| Formula | Space group | Method | Volume [Å³/atom] |
|---|---|---|---|
| beryllium zinc tin nitride (BeZnSn<sub>2</sub>N<sub>4</sub>) | I-4, no. 82 | optPBE-vdW | 12.6 |
| cesium gold aluminum hydride (Cs<sub>2</sub>AuAlH<sub>6</sub>) | Cm, no. 8 | HSE06 | 22.1 |